Computed values

RPBE//r²SCAN+rVV10 run on clean InAs(001)-β2(2×4), reaction H2S(g) → SH* + H* (dissociative adsorption) at the two atoms of one dimer (bare As and bare As), the dimer is a top one, 2.96 nm² cell (remark: r2SCAN+rVV10 missed its lab check on barriers; the saddle may be that of another motion) finished: reaction barrier starting from an intermediate, E_act = 1.26 eV, relative energy of the transition state (zero = separated reactants) = 0.96 eV, backward barrier from an intermediate = 0.79 eV
r²SCAN+rVV10 run on (001) surface of rutile (P42/mnm) GeO2, with water at a chemical potential of -1.5 eV from a free molecule's energy at 0 K, lowest termination found (remark: this method missed its lab check) finished: γ = 1.90 J/m²
HISS run on interstitial H in amorphous In-Ga-Zn oxide (In:Ga:Zn = 1:4:1), 174-atom sample no. 3, Fermi level at the conduction band minimum, against ½H2 (remark: a learned potential made the glass; not checked against measurements) finished: E_f at the most stable site (q = +1) = -0.08 eV
PW6B95-D3(BJ)//ωB97X-D3(BJ) run on encounter complex for gas-phase conversion of Sc(CH3)2Cl and Al(CH3)3 into Sc(CH3)3 and Al(CH3)2Cl by ligand exchange, singlet (remark: not checked against measurements) finished: H_rel (298 K, separated reactants as zero) = -173.9 kJ mol⁻¹